DFT results

Compound  Symmetry  System  Functional  Remark  Work function Φ [eV]
AgSn (110)  I4/m  7.5 Å film  GGA-PBEsol  -  4.24
SrScPt$_{2}$Zn (100)  I$\bar{4}$m2  10.4 Å film  optB86b-vdW  -  3.68
V$_{3}$S$_{4}$ (110)  C2/m  15.3 Å film  SCAN+rVV10  not the ground state; doubtful  5.03
OsGa$_{2}$ (001)  Fddd  10.9 Å film  WC  -  4.70
Sc$_{2}$Ni$_{2}$Zn  -  film with its surfaces parallel to the (010) planes, about 8 Å thick (on the ordered crystal's own axes), with Pt for the outermost Ni  optPBE-vdW  -  4.33
CrCuAl (101)  P4/nmm  8.3 Å film  HSE  -  3.93
HfRh$_{2}$Al$_{5}$ (100)  I4/mmm  8.1 Å film  optPBE-vdW  -  4.67
BaNiZnAs$_{2}$ (100)  I$\bar{4}$m2  6.1 Å film  vdW-DF3-opt1  -  3.89